We ran PET-MAD-S 1.6 (machine-learned potential) on Sr2SH2 (space group I4/mmm) and found that its bulk modulus is 49 GPa.
We ran r2SCAN on trigonal Li2NaTa3O9 (space group No. 164) and found that its calculated minimum direct band gap is 2.569 eV.